Simulation summary

Within r2SCAN+rVV10, the reaction O-Hf(NEt2)3* → O-HfH(NEt2)2* + EtN=CHMe (β-hydride elimination; following O-H* + Hf(NEt2)4 → O-Hf(NEt2)3* + HNEt2; the grafted Hf is bonded to one O and one OH of the surface) on OH-terminated α-cristobalite SiO2(101), 4.9 single SiOH/nm² (1.63 nm² slab cell) is found to have a d(Hf–H) at the TS (bond formed) of 2.04 Å, a TS bond length of the C–H bond that is cleaved of 1.68 Å, a TS bond length of the Hf–N bond that is cleaved of 1.97 Å and a lower bound on the magnitude of the imaginary frequency at the transition state of 1077 cm-1.